Relaxed structures from a DFT study of Sc on Si's site at the Si core of the Lomer edge dislocation in SiC (F-43m)

They can include metastable forms and reference structures, such as a clean host or a free molecule. Learned potentials proposed many of the starting structures, and made any amorphous part.

The defect in the dipole's cell (C280ScSi279, charge -1), relaxed in r2SCAN:
560
Lattice="15.3561 -15.482 -1.5404 15.3562 15.482 1.5401 0 0 12.3218" pbc="T T T"
Si 15.32 -13.82 0
C 13.917 -12.654 0
C 16.972 -12.728 0
Si 15.745 -9.398 0.001
Si 18.821 -9.438 0.001
Si 12.737 -9.321 0
Si 9.729 -9.209 0
C 14.274 -8.265 0
C 17.306 -8.3 -0.001
C 20.409 -8.319 -0.017
C 8.188 -8.198 0
C 11.27 -8.21 0
Si 6.649 -5.165 -0.001
Si 9.726 -5.165 0
Si 12.734 -5.073 0
Si 15.729 -4.988 0
Si 18.815 -4.943 -0.002
Si 21.964 -4.878 0
Si 25.123 -4.878 0
C 8.188 -4.184 -0.001
C 5.178 -4.063 -0.001
C 11.197 -4.063 -0.001
C 14.163 -3.907 0
C 17.21 -3.856 -0.001
C 20.336 -3.787 -0.001
C 26.752 -3.787 -0.001
C 23.544 -3.689 -0.001
Si 7.036 -1.044 -0.005
Si 9.339 -1.044 -0.005
Si 4.177 -0.682 -0.005
Si 12.198 -0.682 -0.005
Si 1.13 -0.581 0
Si 15.245 -0.581 0
Si 18.351 -0.514 0
Si 28.736 -0.514 0
Si 21.549 -0.365 0
Si 25.539 -0.365 0
C 8.187 2.195 1.398
C 15.071 -14.906 1.54
Si 14.07 -11.565 1.54
Si 17.113 -11.63 1.54
C 18.721 -10.562 1.54
C 15.652 -10.491 1.54
C 12.673 -10.376 1.54
Si 8.188 -7.185 1.54
Si 11.272 -7.188 1.54
Si 14.286 -7.196 1.54
Si 17.321 -7.19 1.54
Si 20.425 -7.193 1.54
Si 23.544 -7.207 1.54
C 6.641 -6.18 1.54
C 9.734 -6.18 1.54
C 12.776 -6.12 1.54
C 15.784 -6.08 1.54
C 18.858 -6.065 1.54
C 21.985 -6.028 1.54
Si 8.188 -3.18 1.538
Si 5.252 -3.018 1.539
Si 11.124 -3.018 1.539
Si 14.036 -2.82 1.54
Si 17.09 -2.755 1.54
Si 20.253 -2.665 1.54
Si 26.835 -2.665 1.54
Si 23.544 -2.537 1.54
C 6.773 -2.056 1.537
C 9.602 -2.056 1.537
C 3.931 -1.761 1.54
C 12.444 -1.761 1.54
C 15.461 -1.669 1.54
C 18.556 -1.61 1.54
C 28.532 -1.61 1.54
C 21.769 -1.479 1.54
C 25.318 -1.479 1.54
Si 6.277 1.407 1.52
Si 10.098 1.407 1.52
Si 3.064 1.599 1.541
Si 13.311 1.599 1.541
Si 16.411 1.662 1.54
Si 19.436 1.757 1.54
Si 27.651 1.757 1.54
Si 22.255 2.084 1.54
Si 24.833 2.084 1.54
C 4.8 2.649 1.542
C 11.575 2.649 1.543
C 14.759 2.754 1.541
C 17.814 2.827 1.54
C 20.701 3.046 1.54
C 26.387 3.046 1.54
C 23.544 3.321 1.54
Si 6.586 5.968 1.549
Si 9.789 5.968 1.549
Si 12.91 6.043 1.542
Si 15.987 6.084 1.541
Si 18.994 6.161 1.541
Si 22.002 6.273 1.54
C 8.188 7.117 1.542
C 11.323 7.163 1.524
C 14.425 7.181 1.54
C 17.458 7.217 1.54
C 20.461 7.272 1.54
Si 18.997 10.409 1.54
Si 12.917 10.539 1.539
Si 16.002 10.494 1.54
C 14.521 11.626 1.54
C 17.568 11.575 1.54
Si 15.32 -13.82 3.081
C 13.917 -12.654 3.08
C 16.973 -12.728 3.08
Si 15.745 -9.398 3.079
Si 18.821 -9.438 3.079
Si 12.737 -9.321 3.08
Si 9.729 -9.209 3.08
C 14.274 -8.265 3.081
C 17.306 -8.3 3.081
C 20.409 -8.319 3.097
C 8.188 -8.198 3.081
C 11.27 -8.21 3.08
Si 6.649 -5.163 3.081
Si 9.726 -5.163 3.081
Si 12.734 -5.072 3.081
Si 15.728 -4.987 3.081
Si 18.814 -4.943 3.082
Si 21.964 -4.878 3.081
Si 25.123 -4.878 3.081
C 8.188 -4.181 3.08
C 5.179 -4.061 3.081
C 11.196 -4.061 3.08
C 14.162 -3.906 3.081
C 17.21 -3.856 3.081
C 20.336 -3.787 3.081
C 26.752 -3.787 3.081
C 23.544 -3.689 3.081
Si 7.041 -1.048 3.08
Si 9.335 -1.048 3.08
Si 4.189 -0.675 3.08
Si 12.185 -0.675 3.081
Si 1.134 -0.58 3.081
Si 15.241 -0.58 3.081
Si 18.35 -0.514 3.08
Si 28.738 -0.514 3.08
Si 21.548 -0.365 3.08
Si 25.54 -0.365 3.08
C 5.905 0.366 3.08
C 10.47 0.366 3.081
C 2.806 0.513 3.08
C 13.569 0.513 3.08
C 16.66 0.576 3.08
C 19.759 0.672 3.08
C 27.329 0.673 3.08
C 22.725 1.068 3.08
C 24.363 1.067 3.08
Sc 8.187 3.581 3.08
Si 4.891 3.786 3.08
Si 11.484 3.786 3.08
Si 14.618 3.852 3.081
Si 17.661 3.917 3.08
Si 20.61 4.098 3.08
Si 26.477 4.098 3.08
Si 23.544 4.286 3.08
C 6.418 4.916 3.081
C 9.957 4.916 3.08
C 13.01 4.92 3.081
C 16.079 4.991 3.08
C 19.058 5.106 3.08
C 22.014 5.267 3.08
C 25.073 5.267 3.08
Si 11.306 8.289 3.081
Si 14.411 8.292 3.081
Si 17.446 8.286 3.081
Si 20.459 8.294 3.081
C 12.874 9.417 3.08
C 15.948 9.402 3.081
C 18.955 9.362 3.081
C 9.746 9.454 3.08
Si 14.641 12.727 3.081
Si 17.695 12.662 3.081
C 16.271 13.813 3.081
C 15.068 -14.906 4.621
Si 14.076 -11.566 4.62
Si 17.128 -11.633 4.619
C 18.761 -10.562 4.619
C 15.665 -10.491 4.62
C 12.678 -10.377 4.62
Si 8.188 -7.185 4.621
Si 11.273 -7.188 4.621
Si 14.286 -7.196 4.621
Si 17.323 -7.19 4.621
Si 20.424 -7.19 4.626
Si 23.544 -7.209 4.616
C 6.641 -6.18 4.621
C 9.735 -6.18 4.621
C 12.777 -6.12 4.621
C 15.785 -6.081 4.621
C 18.858 -6.063 4.626
C 21.986 -6.029 4.623
Si 8.188 -3.18 4.623
Si 5.252 -3.018 4.622
Si 11.124 -3.018 4.622
Si 14.037 -2.82 4.621
Si 17.091 -2.755 4.621
Si 20.253 -2.665 4.621
Si 26.835 -2.665 4.621
Si 23.544 -2.537 4.621
C 6.773 -2.056 4.624
C 9.602 -2.056 4.624
C 3.931 -1.761 4.622
C 12.444 -1.761 4.622
C 15.461 -1.669 4.621
C 18.556 -1.61 4.621
C 28.532 -1.61 4.621
C 21.769 -1.479 4.621
C 25.318 -1.479 4.621
Si 6.277 1.407 4.641
Si 10.098 1.407 4.641
Si 3.064 1.599 4.62
Si 13.311 1.599 4.62
Si 16.411 1.662 4.621
Si 19.436 1.757 4.621
Si 27.651 1.757 4.621
Si 22.255 2.084 4.621
Si 24.833 2.084 4.621
C 4.8 2.649 4.618
C 11.575 2.648 4.618
C 14.759 2.754 4.62
C 17.814 2.827 4.621
C 20.701 3.046 4.621
C 26.387 3.046 4.62
C 23.544 3.321 4.621
Si 6.586 5.969 4.612
Si 9.789 5.969 4.612
Si 12.91 6.043 4.619
Si 15.987 6.084 4.62
Si 18.995 6.161 4.62
Si 22.002 6.273 4.621
C 8.188 7.117 4.619
C 11.323 7.163 4.637
C 14.425 7.181 4.622
C 17.458 7.217 4.621
C 20.462 7.272 4.621
Si 18.998 10.41 4.621
Si 12.917 10.539 4.622
Si 16.003 10.495 4.621
C 14.522 11.626 4.621
C 17.569 11.576 4.621
C 8.188 2.195 4.763
Si 15.317 -13.82 6.161
C 13.917 -12.653 6.161
C 16.97 -12.726 6.161
Si 15.75 -9.398 6.16
Si 18.831 -9.444 6.159
Si 12.739 -9.321 6.16
Si 9.73 -9.209 6.161
C 20.432 -8.351 6.16
C 14.278 -8.266 6.16
C 17.314 -8.304 6.16
C 8.188 -8.198 6.161
C 11.271 -8.21 6.16
Si 6.649 -5.165 6.161
Si 9.727 -5.165 6.161
Si 12.735 -5.074 6.161
Si 15.73 -4.988 6.161
Si 18.815 -4.943 6.163
Si 21.965 -4.878 6.161
Si 25.122 -4.878 6.161
C 8.188 -4.184 6.162
C 5.178 -4.063 6.162
C 11.197 -4.064 6.162
C 14.163 -3.908 6.161
C 17.211 -3.855 6.163
C 20.337 -3.787 6.162
C 26.751 -3.787 6.162
C 23.544 -3.689 6.162
Si 7.037 -1.043 6.166
Si 9.339 -1.044 6.166
Si 4.177 -0.682 6.166
Si 12.198 -0.682 6.166
Si 1.13 -0.58 6.161
Si 15.245 -0.58 6.161
Si 18.351 -0.514 6.161
Si 28.736 -0.514 6.161
Si 21.549 -0.364 6.161
Si 25.539 -0.365 6.161
C 5.875 0.353 6.173
C 10.5 0.353 6.173
C 2.799 0.512 6.161
C 13.576 0.513 6.161
C 16.663 0.576 6.161
C 19.76 0.673 6.161
C 27.328 0.673 6.161
C 22.725 1.068 6.161
C 24.363 1.068 6.161
Si 8.188 3.527 6.165
Si 4.914 3.756 6.154
Si 11.461 3.756 6.154
Si 14.604 3.849 6.159
Si 17.655 3.916 6.16
Si 20.608 4.098 6.161
Si 26.479 4.098 6.161
Si 23.544 4.286 6.161
C 6.596 4.777 6.152
C 9.779 4.777 6.152
C 12.97 4.92 6.159
C 16.066 4.991 6.16
C 19.053 5.105 6.161
C 22.013 5.267 6.161
C 25.074 5.267 6.161
Si 11.307 8.292 6.166
Si 14.409 8.292 6.162
Si 17.445 8.286 6.161
Si 20.459 8.294 6.161
C 12.874 9.419 6.167
C 15.947 9.401 6.162
C 18.954 9.362 6.161
C 9.745 9.453 6.163
Si 14.641 12.727 6.162
Si 17.695 12.662 6.161
C 16.271 13.813 6.161
C 15.069 -14.906 7.701
Si 14.076 -11.565 7.701
Si 17.127 -11.633 7.701
C 18.761 -10.561 7.701
C 15.666 -10.491 7.701
C 12.679 -10.376 7.701
Si 8.188 -7.186 7.701
Si 11.274 -7.19 7.701
Si 14.289 -7.198 7.701
Si 17.327 -7.193 7.701
Si 20.436 -7.206 7.701
Si 23.544 -7.211 7.701
C 6.64 -6.182 7.701
C 9.735 -6.182 7.701
C 12.779 -6.122 7.701
C 15.788 -6.083 7.701
C 18.866 -6.072 7.701
C 21.988 -6.034 7.701
Si 8.188 -3.182 7.703
Si 5.25 -3.021 7.702
Si 11.126 -3.021 7.702
Si 14.04 -2.824 7.702
Si 17.091 -2.754 7.701
Si 20.254 -2.664 7.701
Si 26.834 -2.664 7.701
Si 23.544 -2.536 7.701
C 6.772 -2.058 7.704
C 9.603 -2.059 7.704
C 3.926 -1.766 7.703
C 12.449 -1.767 7.704
C 15.462 -1.669 7.701
C 18.557 -1.609 7.701
C 28.531 -1.609 7.701
C 21.77 -1.478 7.701
C 25.318 -1.478 7.701
Si 6.23 1.424 7.703
Si 10.145 1.424 7.703
Si 3.051 1.596 7.7
Si 13.324 1.596 7.7
Si 16.414 1.662 7.701
Si 19.437 1.758 7.701
Si 27.651 1.758 7.701
Si 22.255 2.085 7.701
Si 24.833 2.085 7.701
C 8.188 2.407 7.727
C 4.779 2.652 7.701
C 11.595 2.652 7.701
C 14.761 2.756 7.701
C 17.814 2.829 7.701
C 20.701 3.047 7.701
C 26.387 3.047 7.701
C 23.544 3.321 7.701
Si 6.625 5.94 7.694
Si 9.751 5.94 7.694
Si 12.9 6.038 7.699
Si 15.981 6.084 7.7
Si 18.992 6.161 7.701
Si 22.002 6.273 7.701
C 8.188 7.111 7.699
C 11.3 7.131 7.7
C 14.417 7.177 7.701
C 17.454 7.216 7.701
C 20.46 7.272 7.701
Si 18.996 10.409 7.701
Si 12.916 10.539 7.704
Si 16.001 10.494 7.702
C 14.521 11.627 7.703
C 17.568 11.574 7.701
Si 15.317 -13.82 9.242
C 13.917 -12.653 9.241
C 16.97 -12.726 9.241
Si 15.75 -9.398 9.242
Si 18.831 -9.444 9.243
Si 12.739 -9.321 9.241
Si 9.73 -9.209 9.241
C 20.432 -8.351 9.242
C 14.278 -8.267 9.241
C 17.314 -8.304 9.242
C 8.188 -8.198 9.241
C 11.272 -8.211 9.241
Si 6.648 -5.167 9.241
Si 9.727 -5.167 9.241
Si 12.736 -5.075 9.241
Si 15.731 -4.989 9.241
Si 18.816 -4.943 9.239
Si 21.966 -4.878 9.241
Si 25.122 -4.878 9.241
C 8.188 -4.187 9.241
C 5.177 -4.065 9.241
C 11.198 -4.066 9.241
C 14.166 -3.91 9.241
C 17.211 -3.856 9.239
C 20.337 -3.787 9.24
C 26.75 -3.787 9.24
C 23.544 -3.689 9.24
Si 7.037 -1.045 9.241
Si 9.338 -1.046 9.241
Si 4.176 -0.683 9.241
Si 12.199 -0.683 9.241
Si 1.129 -0.582 9.241
Si 15.246 -0.582 9.241
Si 18.352 -0.514 9.241
Si 28.736 -0.514 9.241
Si 21.549 -0.364 9.241
Si 25.539 -0.364 9.241
C 5.891 0.366 9.241
C 10.484 0.366 9.241
C 2.799 0.512 9.241
C 13.576 0.513 9.241
C 16.663 0.576 9.241
C 19.76 0.673 9.241
C 27.328 0.673 9.241
C 22.725 1.068 9.241
C 24.363 1.068 9.241
Si 8.188 3.576 9.241
Si 4.91 3.758 9.241
Si 11.465 3.758 9.241
Si 14.604 3.849 9.241
Si 17.655 3.917 9.241
Si 20.608 4.099 9.241
Si 26.48 4.099 9.241
Si 23.544 4.286 9.241
C 6.596 4.784 9.241
C 9.779 4.784 9.241
C 12.97 4.921 9.241
C 16.065 4.991 9.241
C 19.053 5.106 9.241
C 22.013 5.267 9.241
C 25.075 5.267 9.241
Si 11.296 8.276 9.241
Si 14.405 8.288 9.241
Si 17.442 8.284 9.241
Si 20.457 8.292 9.241
C 9.743 9.448 9.241
C 12.865 9.41 9.241
C 15.943 9.399 9.241
C 18.952 9.36 9.241
Si 14.64 12.728 9.241
Si 17.691 12.658 9.242
C 16.269 13.813 9.241
C 15.068 -14.907 10.781
Si 14.076 -11.566 10.782
Si 17.128 -11.633 10.783
C 18.761 -10.562 10.783
C 15.665 -10.491 10.782
C 12.678 -10.376 10.782
Si 8.188 -7.186 10.782
Si 11.273 -7.189 10.782
Si 14.287 -7.197 10.782
Si 17.323 -7.19 10.781
Si 20.424 -7.19 10.776
Si 23.544 -7.209 10.786
C 6.64 -6.181 10.782
C 9.735 -6.181 10.782
C 12.778 -6.121 10.782
C 15.785 -6.081 10.781
C 18.858 -6.063 10.776
C 21.987 -6.029 10.779
Si 8.188 -3.182 10.78
Si 5.25 -3.021 10.78
Si 11.126 -3.021 10.78
Si 14.04 -2.824 10.78
Si 17.092 -2.756 10.781
Si 20.254 -2.665 10.781
Si 26.834 -2.665 10.781
Si 23.544 -2.537 10.781
C 6.772 -2.059 10.779
C 9.603 -2.059 10.779
C 3.926 -1.767 10.779
C 12.449 -1.767 10.779
C 15.462 -1.67 10.781
C 18.557 -1.61 10.781
C 28.531 -1.61 10.781
C 21.77 -1.479 10.781
C 25.318 -1.479 10.781
Si 6.229 1.424 10.78
Si 10.145 1.424 10.78
Si 3.051 1.596 10.783
Si 13.324 1.596 10.783
Si 16.414 1.662 10.782
Si 19.437 1.758 10.782
Si 27.651 1.758 10.781
Si 22.255 2.085 10.781
Si 24.833 2.085 10.781
C 8.188 2.407 10.755
C 4.779 2.652 10.782
C 11.595 2.652 10.782
C 14.761 2.756 10.782
C 17.814 2.829 10.782
C 20.701 3.047 10.782
C 26.387 3.047 10.781
C 23.544 3.321 10.781
Si 6.625 5.94 10.788
Si 9.751 5.94 10.788
Si 12.9 6.038 10.784
Si 15.981 6.083 10.782
Si 18.992 6.161 10.782
Si 22.002 6.273 10.782
C 8.188 7.111 10.784
C 11.3 7.131 10.783
C 14.417 7.177 10.782
C 17.454 7.215 10.782
C 20.46 7.271 10.782
Si 18.995 10.407 10.781
Si 12.916 10.539 10.779
Si 16 10.493 10.781
C 14.52 11.626 10.78
C 17.566 11.572 10.781
C 5.875 0.353 12.31
C 10.5 0.353 12.31
C 2.798 0.512 12.322
C 13.577 0.512 12.322
C 16.663 0.575 12.321
C 19.76 0.672 12.322
C 27.328 0.673 12.321
C 22.725 1.068 12.321
C 24.363 1.068 12.321
Si 8.188 3.527 12.317
Si 4.914 3.756 12.329
Si 11.461 3.756 12.329
Si 14.604 3.849 12.324
Si 17.655 3.916 12.322
Si 20.608 4.098 12.322
Si 26.479 4.098 12.322
Si 23.544 4.286 12.322
C 6.596 4.777 12.331
C 9.779 4.777 12.331
C 12.97 4.92 12.324
C 16.066 4.991 12.322
C 19.053 5.106 12.322
C 22.013 5.267 12.322
C 25.074 5.267 12.322
Si 11.307 8.292 12.317
Si 14.408 8.292 12.321
Si 17.444 8.285 12.322
Si 20.458 8.293 12.322
C 12.873 9.419 12.316
C 15.946 9.401 12.321
C 18.954 9.361 12.322
C 9.745 9.453 12.32
Si 14.639 12.726 12.321
Si 17.691 12.658 12.32
C 16.269 13.812 12.322
